amorphous Ga–Sn–Zn–O (19.7 at.% Ga, 11.4 at.% Sn, 8.3 at.% Zn and 60.6 at.% O); r²SCAN with HSE06's shift (remark: a learned potential made the glass); index of refraction (n) for 633 nm light: 1.991
amorphous Ti71La18Nb11 oxide; r²SCAN with HSE06's shift (remark: a learned potential made the glass); computed E_Tauc: 4.13 eV; index of refraction (n) for 633 nm light: 2.319
amorphous Zr–Ti–Si–O (19.3 at.% Zr, 10 at.% Ti, 4 at.% Si and 66.7 at.% O); r²SCAN+rVV10 (remark: a learned potential made the glass); density: 4.702 g/cm^3; elastic modulus: 128 GPa; average cation CN: 5.93; average bond length: 2.035 Å; formation energy: -3.46 eV per atom
amorphous Si78B22 oxynitride with 45% N; r²SCAN with HSE06's shift (remark: a learned potential made the glass); computed E_Tauc: 4.93 eV; index of refraction (n) for 633 nm light: 1.706